Y-Cd compound YCd3 (space group Fm-3m), after r2SCAN structural relaxation
functional: r²SCAN
product ρλ of resistivity and mean free path (constant mean free path): 15.5 ×10⁻¹⁶ Ω m²